## CaAuIn (P-6m2, No. 187)
r2SCAN results
mean net atomic charge of Ca from Bader analysis: 1.41 e
mean net atomic charge of Au from Bader analysis: -1.23 e
mean net atomic charge of In from Bader analysis: -0.18 e

## Na2MgZrS4 (P2/m)
r2SCAN shifted to the HSE06 gap results
theoretical optical absorption onset relative to E_g: 0.10 eV
threshold energy for direct absorption of 10 per micrometer: 3.32 eV
α at 589 nm (direct transitions only): 1.1 per μm
limiting efficiency of a 0.5-micrometre-thick solar cell based on the direct absorption spectrum: 18.4 %

## Sc3ZnAl (Cmcm, No. 63)
r2SCAN results
partial DOS of Sc 3d states at E_F per eV and Sc atom: 0.81
partial DOS of Zn 3d states at E_F per eV and Zn atom: 0.017
partial DOS of Al 3p states at E_F per eV and Al atom: 0.15

## Ta3MoGa2C2 (P3m1, No. 156)
r2SCAN results
mean atoms-in-molecules (AIM) basin volume for Ta: 13.7 Å^3
mean atoms-in-molecules (AIM) basin volume for Mo: 13.9 Å^3
mean atoms-in-molecules (AIM) basin volume for Ga: 17.9 Å^3
mean atoms-in-molecules (AIM) basin volume for C: 10.5 Å^3